First-principles data

We ran MACE-MPA-0 (machine-learned potential) on NiNbSi [P42/mmc, tetragonal] and found that its ΔHf is -0.1 eV per atom. When InAlS2O [C2] is calculated with r2SCAN+D3(BJ), the ΔHf is -1.4 eV per atom. When Sb4SeS2Te3 [P1, triclinic] is calculated with PBE+D3(BJ), the ΔHf is -0.2 eV per atom. When Bi2Sb4Te5Se [P3m1, trigonal] is calculated with SevenNet-l3i5 (machine-learned potential) (remark: doubtful: it includes the strain energy of another functional's geometry), the ΔHf is -0.1 eV per atom. When Cr4Fe3RuN2 [I4/mmm] is calculated with PBEsol (remark: doubtful), the ΔHf is -0.2 eV per atom. We ran r2SCAN on Ni16Ta6Si7 G phase (remark: doubtful: it includes the strain energy of another functional's geometry) and found that its ΔHf is -0.6 eV per atom. When CdMnTe2 [Pmn21] is calculated with PBE (remark: not the ground state), the ΔHf is -0.3 eV per atom. When Ti2ZrHfO8 [I-4m2, tetragonal] is calculated with PBEsol (remark: doubtful: it includes the strain energy of another functional's geometry), the ΔHf is -3.2 eV per atom. When 2H β-gallium(II) selenide is calculated with PBE+rVV10L (remark: doubtful: it includes the strain energy of another functional's geometry), the ΔHf is -0.6 eV per atom. As measured, GaSe (phase not stated) has a formation enthalpy of -38.5 kcal/mol, or -0.835 eV/atom (298 K). When Cu2SeBr [R3m, rhombohedral] is calculated with PBE+D3, the ΔHf is -0.2 eV per atom. We ran r2SCAN on TiPS3 [R-3, rhombohedral] (remark: doubtful: it includes the strain energy of another functional's geometry) and found that its ΔHf is -0.8 eV per atom. We ran PET-OMAD-S+D3(BJ) (machine-learned potential) on Hf2ZrS4Se2 [C2/m] and found that its ΔHf is -1.6 eV per atom.